First-principles data

interstitial hydrogen in amorphous indium hafnium oxide (In:Hf = 5:1), 155-atom supercell, sample 6 by HSE (remark: a learned potential made the glass; the activation energy is too high, to judge by measurements on In-Ga-Zn oxides) → activation energy for long-range migration out of the deepest trap site, charge +1 1.61 eV